Calculated properties

Task: estimate the PBEsol (partly with r2SCAN force constants) + T-matrix and Boltzmann transport result for C on Ga's site in zinc-blende GaAs (F-43m) (neutral, 1 unpaired electron, 1e20 defects/cm³) (remark: the same calculation in r2SCAN missed its lab check; leaves out scattering by the defect's spin or reorientation; the change in the bonds probably reaches beyond the atoms calculated; from a small supercell, whose images affect the defect strongly).
Answer: lattice thermal conductivity at 200 K 37.7 W/(m K), lattice thermal conductivity at 400 K 19.9 W/(m K) and lattice thermal conductivity at 600 K 13.3 W/(m K)

Task: estimate the HSE06 on r2SCAN+rVV10 geometries result for wurtzite AlN with Ga on 83.3% of the cation sites (stress-free, one quasi-random Ga40Al8N48 cell, lowest unconstrained path found for polarization reversal in 48 formula units).
Answer: computed band gap (at the transition state) 3.40 eV

Q: What does CCSD(T)//ωB97X-D3(BJ) give for the gas-phase DEA pathway from RhCl(PF3) to the fragment anion PF3⁻ and its neutral counterpart RhCl (remark: not checked against measurements; a ground state's spin is unsure)?
A: The thermochemical threshold energy at 0 K is 2.35 eV.

Task: estimate the harmonic transition-state theory on RPBE//rev-vdW-DF2 result for the reaction iPr-dad* → 2 CH3CH(CH3)NCH* on Si-terminated CoSi2(111) (iPr-dad: 1,4-diisopropyl-1,4-diazabutadiene).
Answer: log10 of the forward rate constant in s⁻¹ (200 °C) 6.0, log10 of the forward rate constant in s⁻¹ (300 °C) 7.3, log10 of the forward rate constant in s⁻¹ (400 °C) 8.2, log10 of the backward rate constant in s⁻¹ (300 °C, per site at unit coverages) -0.2 and log10 of the reaction probability per collision from the gas (300 °C) -11.7

Q: What does a collision-limit estimate on CCSD(T)//PBE0-D3(BJ) give for the gas-phase reaction Ir(CO)3(NO) → Ir(CO)3 + NO (remark: not checked against measurements)?
A: The log10 of an upper bound on the high-pressure rate constant in s⁻¹ (200 °C) is -1.0, the log10 of an upper bound on the high-pressure rate constant in s⁻¹ (300 °C) is 2.6 and the log10 of an upper bound on the high-pressure rate constant in s⁻¹ (400 °C) is 5.0.

Q: What does CCSD(T)//ωB97X-D3(BJ) give for the gas-phase dissociative ionization e⁻ + Al(O)Me → AlMe⁺ + O + 2 e⁻ (remark: not checked against measurements)?
A: The thermochemical threshold energy at 0 K is 13.05 eV.

Q: What does HISS give for Te on Si's site next to a vacancy of Si in diamond cubic Si (Fd-3m) (net spin 1 μB at charge +1 and 2 μB at charge 0) (remark: the spin is unsure; this method missed its lab check)?
A: The transition level above valence band (+1/0) is 0.68 eV and the transition level below conduction band (+1/0) is 0.74 eV.

Task: estimate the r2SCAN+rVV10 result for HF at the mono-H-terminated Ge(111) surface, one H per topmost Ge (0.80 intact molecules per nm²).
Answer: shortest nonbonded distance from adsorbate H to surface H 1.63 Å and largest change in F-H bond length on adsorption 0.013 Å

Task: estimate the LAK with a full core hole on r2SCAN geometries result for an O atom (neighbours Ga at 1.78 Å (which has 5 O), Ga at 1.78 Å (4 O)) in amorphous Ga2O3 (no defects, quench #2, broadening = 1 eV, energy calibrated to expt. ZnO peak) (remark: such values missed their lab check; a learned potential made the glass).
Answer: onset of the O K-edge absorption (where the cross-section reaches 0.25 Mb) 531.77 eV, centroid of the O K-edge absorption (over 528 to 548 eV) 538.68 eV, peak energy of the O K-edge absorption (1st of 3 peaks) 533.7 eV, peak energy of the O K-edge absorption (2nd of 3 peaks) 537.5 eV and peak energy of the O K-edge absorption (3rd of 3 peaks) 546.2 eV

Q: What does r²SCAN give for a substitutional sulfur impurity at the silicon site in titanium disilicide (Fddd) (axes labelled so that c > b > a) (remark: not checked against measurements)?
A: The formation energy relative to that of S's most stable site (extreme Ti-rich limit, where a native defect costs no energy) is 0.00 eV, the formation energy relative to that of S's most stable site (extreme Si-rich limit, where a native defect costs no energy) is 0.00 eV and the formation energy relative to that of S's most stable site (chemical potentials midway between their two extremes) is 0.00 eV.

Task: estimate the PBE0-D3(BJ)//ωB97X-D3(BJ) result for the gas-phase dissociative ionization e⁻ + Ti(NH2)(NMe2) → Ti(NH2)⁺ + NMe2 + 2 e⁻ (remark: not checked against measurements; a structure keeps a stray imaginary mode).
Answer: thermochemical threshold energy at 0 K 9.73 eV

Q: What does PBE0-D3(BJ)/SMD//B3LYP-D4 with no outer waters give for the aqueous conversion of [RuF(OH)(H2O)4]²⁺ (octahedral, triplet) to [RuF(OH)(H2O)4]²⁺ (octahedral, singlet) (remark: not checked against measurements)?
A: The standard Gibbs energy change at 25 °C is 42.9 kJ/mol.

Q: What does r2SCAN+rVV10//rev-vdW-DF2 give for Si3H8 adsorbed on Si-terminated tetragonal MoSi2(112) (remark: the same calculation in rev-vdW-DF2 missed its lab check)?
A: The adsorption energy (negative if bound) is -0.53 eV and the formation energy (against SiH4(g) and H2(g)) is -0.34 eV.

Q: What does r2SCAN on r2SCAN+rVV10 geometries give for an unsupported 6-cation-layer (001) slab cleaved from ferroelectric o-Hf0.5Zr0.5O2 (Pca21) (polar axis c, Hf and Zr in alternate planes, 1×2 cell, with 2 × (OH⁻ added on the positive face and H⁺ added on the negative face), doped with 2 Y for Hf and 1 O vacancy per 53 Å² cell, dopants in the outermost cation layer at the polarization's positive face) (remark: not checked against measurements; includes a lasting rearrangement of the host)?
A: The solution energy (taking up bixbyite Y2O3 and giving off monoclinic HfO2) is -0.276 eV per Y.

Q: What does RPBE on r2SCAN+rVV10 geometries give for single Cr atom on freestanding pristine monolayer 1T-PtSe2 (remark: the same calculation in r2SCAN+rVV10 missed its lab check)?
A: The binding energy (at its deepest site, against the free atom, positive if bound) is 2.28 eV.

Task: estimate the ωB97M-V//ωB97X-D3(BJ) result for the gas-phase dissociation Ta(NEt)Cl3⁻ → Ta(NEt)Cl2⁻ + Cl (remark: not checked against measurements).
Answer: dissociation energy at 0 K 4.64 eV

Task: estimate the r²SCAN result for a Zn atom (with a share of the trapped electrons; neighbours O at 1.94, 1.98 and 2.13 Å; nearest metal In at 2.52 Å; 2.7 Å from the defect) at an O vacancy holding one H (charge -1; as H on metal; the missing O was bonded to 1 In, 2 Ga and 1 Zn; nearest metals Ga at 1.8 Å, In at 2.5 Å, Ga at 2.5 Å, Zn at 2.7 Å and Zn at 2.9 Å) in InGaZnO4 in a low-density amorphous state at 5.53 g/cm³ (remark: not checked against measurements; a learned potential made the glass; it may ionize in a larger cell; metals trap two of the electrons, and in HSE06 such forms are almost never as stable as charge +1; includes a lasting rearrangement of the glass; without the cell's charged background, about 0.2 eV higher per unit of positive charge; with the core hole its sign may differ).
Answer: initial-state Zn 1s binding-energy shift (relative to its element's mean in the defect-free film) 0.32 eV and initial-state Zn 1s binding-energy shift (relative to the same atom without the defect) 0.10 eV

Q: What does B2GP-PLYP-D3(BJ)//ωB97X-D3(BJ) give for gaseous Ta(NEtMe)⁺ (quartet, rearranged, cation of: (ethylmethylamido)tantalum) (remark: the doublet is spin-contaminated, so the true gap may differ much; a ground state's spin is unsure)?
A: The electronic energy of the doublet relative to the quartet is 0.13 eV.

Q: What does harmonic transition-state theory on RPBE//rev-vdW-DF2 give for the reaction ScCl* → Sc* + Cl* on Al/Sc-terminated Al3Sc(111) precovered with 13.8 Al per nm² (1.16 nm² surface supercell)?
A: The log10 of the forward rate constant in s⁻¹ (200 °C) is -4.9, the log10 of the forward rate constant in s⁻¹ (300 °C) is -1.9, the log10 of the forward rate constant in s⁻¹ (400 °C) is 0.2 and the log10 of the backward rate constant in s⁻¹ (300 °C, per site at unit coverages) is 11.6.

Q: What does ωB97M(2)//PBE0-D3(BJ) give for the gas-phase reaction RuF3 → RuF2 + F (remark: not checked against measurements; spin-orbit coupling is treated only roughly)?
A: The reaction enthalpy at 298 K is 315.7 kJ/mol.

Q: What does r²SCAN give for polar orthorhombic (Pca21) Hf0.5Zr0.5O2 with Ti on 6.25% of the cation sites ((111) film at 0% biaxial strain, one quasi-random Hf15Zr15Ti2O64 cell) (remark: not checked against measurements)?
A: The lattice constant a is 5.266 Å, the lattice constant b is 5.029 Å and the lattice constant c is 5.062 Å.

Q: What does LC-ωPBE-D3(BJ)/SMD//B3LYP-D4 with no outer waters give for the aqueous conversion of [RuF(H2O)5]³⁺ (octahedral, triplet) to [RuF(H2O)5]³⁺ (octahedral, singlet) (remark: not checked against measurements)?
A: The standard Gibbs energy change at 25 °C is 84.5 kJ/mol.

Task: estimate the r2SCAN-D4//ωB97X-D3(BJ) result for the gas-phase dissociative electron attachment e⁻ + SiMe(SH) → SiMe + SH⁻ (remark: not checked against measurements).
Answer: thermochemical threshold energy at 0 K 1.54 eV

Task: estimate the rev-vdW-DF2//r2SCAN+rVV10 result for the reaction CF3COOH → O2CCF3* + H* on Ru (0001), bare (1.01 nm² surface unit cell) (remark: not checked against measurements).
Answer: reaction energy (from the separated reactants to the adsorbed products, with the surface annealed) -1.94 eV

Q: What does optB88-vdW//rev-vdW-DF2 give for the bond scission of adsorbed C2H2 that gives CHC* and H* on tungsten (110) (remark: the same calculation in rev-vdW-DF2 missed its lab check)?
A: The activation barrier from the adsorbed reactant is 1.18 eV and the energy of the transition state relative to the gas-phase reactant is -3.14 eV.

Q: What does LAK on r2SCAN geometries give for a Zn atom (bonded to 5 O; 3.67 Å from the defect) at an O vacancy holding one H (charge +1; as H on metal; the missing O was bonded to 2 Ga and 1 Zn; nearest metals Zn at 1.9 Å, Ga at 1.9 Å, Ga at 1.9 Å, Ga at 3.2 Å and Ga at 3.4 Å) in In-Ga-Zn oxide (amorphous, 1:1:4 metal atomic ratio) (remark: such values missed their lab check; a learned potential made the glass)?
A: The quadrupole coupling C_Q of ⁶⁷Zn is -3.6 MHz.

Q: What does TASK on r2SCAN geometries give for Ge (Fd-3m) with As on 0.463% of the Ge sites (2.0×10²⁰ cm⁻³) (periodic array of neutral dopants, at the undoped r2SCAN lattice, no spin-orbit coupling, conduction band edge taken at L) (remark: the same calculation in HSE06 missed its lab check; the band edge that is followed isn't the host's outermost in this method)?
A: The computed change in the band gap (undoped host with as many electrons in jellium) is -0.004 eV.

Q: What does HSE06 ΔSCF on r2SCAN geometries give for an O atom (of a hydroxyl; neighbours In at 2.08 Å (which has 5 O), In at 2.12 Å (5 O); H at 1.008 Å; 1.01 Å from the defect) at interstitial H (charge -1; as a hydroxyl; nearest metals In at 2.6 Å, In at 2.6 Å, In at 2.8 Å, In at 2.9 Å and In at 3.0 Å) in amorphous In-Ga-Zn oxide (In:Ga:Zn = 10:1:1) (remark: a learned potential made the glass; it may ionize in a larger cell; metals trap two of the electrons, and in HSE06 such forms are almost never as stable as charge +1; includes a lasting rearrangement of the glass; without the cell's charged background, about 0.2 eV higher per unit of positive charge)?
A: The core-level O 1s binding-energy shift (relative to its element's mean in the defect-free film) is 1.04 eV.

Q: What does PW6B95-D3(BJ)//ωB97X-D3(BJ) give for the gas-phase ligand exchange TiF4 + SiH3N(CH3)2 → Ti(N(CH3)2)F3 + SiH3F (remark: not checked against measurements)?
A: The activation enthalpy at 298 K (from separated reactants, singlet path) is -1.6 kJ/mol.

Q: What does rev-vdW-DF2//r2SCAN+rVV10 give for the reaction O-H* + WF6 → O-WF5* + HF on model ruthenium native oxide, disordered RuO2 on Ru(0001), OH density 3.8 per nm² (1.57 nm² surface unit cell) (remark: not checked against measurements; its electronic state is in doubt; one patch of a glass that a learned potential made; other bonds change too)?
A: The reaction energy (from the separated reactants to the adsorbed products) is -0.09 eV, the reaction energy (from the separated reactants to the separated products) is -0.09 eV and the desorption energy of the gaseous product is 0.00 eV.

Task: estimate the r2SCAN+rVV10//rev-vdW-DF2 result for the reaction 2 Ru(s) + B2H6(g) → 2 RuB(s) + 3 H2(g) (remark: not checked against measurements).
Answer: electronic reaction energy -1.36 eV, reaction free energy with each gas at 1 bar (200 °C) -2.68 eV, reaction free energy with each gas at 1 bar (300 °C) -2.88 eV and reaction free energy with each gas at 1 bar (400 °C) -3.09 eV

Task: estimate the r²SCAN result for an oxygen interstitial in ordered Hf0.5Zr0.5O2 (Pc) (polar o-phase, (001) planes stacked Hf/Zr/Hf/Zr, q = -2).
Answer: Bader charge of O (one atom 2.7 Å from the defect's centre) -1.36 e, Bader charge of O (mean over 2 atoms 2.8 Å from the defect's centre) -1.33 e, Bader charge of Zr (one atom 2.9 Å from the defect's centre) 2.67 e, Bader charge of Hf (one atom 3.1 Å from the defect's centre) 2.65 e, Bader charge of Zr (one atom 3.2 Å from the defect's centre) 2.66 e and Bader charge of O (one atom 3.3 Å from the defect's centre) -1.36 e